Computed values

Calculations on NH4Gd(C2O4)2·H2O (space group P2/c) with r²SCAN+rVV10 yield an elastic tensor component C<sub>11</sub> of 41.6 GPa, an elastic tensor component C<sub>12</sub> of 23.1 GPa, an elastic tensor component C<sub>13</sub> of 28.7 GPa, an elastic tensor component C<sub>22</sub> of 53.1 GPa, an elastic tensor component C<sub>23</sub> of 16.7 GPa and an elastic tensor component C<sub>33</sub> of 39.5 GPa.